formula & symmetry & functional & result \\
\hline
Ag$_2$InSbS$_4$ & Pmn2$_1$ & r2SCAN+rVV10 & hole eff. mass (b direction) 0.60 mₑ; hole effective mass along the a axis 1.1 mₑ; hole mass parallel to the c-axis 1.3 mₑ \\
AgW$_2$O$_2$F$_9$ & P2/c & r2SCAN+rVV10 & shear elastic modulus 13.2 GPa; modulus of elasticity 33.7 GPa; lateral contraction ratio ν 0.27; calculated density 6.10 g cm⁻³; bulk modulus (K) 24.1 GPa; elastic anisotropy index Aᵁ 0.50 \\
Zn$_2$P$_3$Cl & C2/c & r2SCAN & ΔE$_f$ -0.6 eV/atom \\
Rb$_4$CuSi$_2$O$_7$ & P$\bar{1}$ & HSE06 & theoretical band gap 3.8 eV \\
Ca-Au-Al compound Ca$_3$AuAl$_3$ & C2/m & r2SCAN & nearest-neighbour bond length d(Au–Al) 2.59 Å; shortest Al–Al bond length 2.62 Å; nearest-neighbour bond length d(Ca–Au) 3.16 Å; nearest-neighbour bond length d(Ca–Al) 3.20 Å \\
K4NiP2S8 & P-1 & r2SCAN+rVV10 & E$_{hull}$ 5 meV atom⁻¹; energy of cohesion 3.67 eV/atom; calculated density 2.36 g cm⁻³ \\
Na4NpTa3N8 & R-3m & HSE06 & theoretical band gap 1.6 eV \\
BaCuP$_2$O$_7$ & P$\bar{1}$ & r2SCAN+U & ΔE$_f$ -2.5 eV/atom \\
Ti4Ni3 & R-3 & r2SCAN & ⟨V$_{Bader}$⟩(Ti) 11.2 Å^3; ⟨V$_{Bader}$⟩(Ni) 17.3 Å^3 \\
CuNiF$_5$ (copper nickel fluoride) & P$\bar{1}$ & r2SCAN+U & elastic modulus c$_{45}$ -18.7 GPa; elastic modulus c$_{46}$ -1.4 GPa; elastic modulus c$_{56}$ 9.0 GPa \\
Nb6GaGe & Pm-3 & r2SCAN & unscreened Drude plasma frequency ħω_p 4.01 eV; lowest plasmon excitation energy 19.60 eV; absorptance averaged over the solar spectrum in the opaque limit 38 %; visible light transmittance of a 10 nm film 18 %; average interband ε₂ between 800 and 2500 nm 48 \\
Mn-Rh-Pd-Sn compound MnRhPdSn & I$\bar{4}$m2 & r2SCAN & calculated density 10.1 g cm⁻³ \\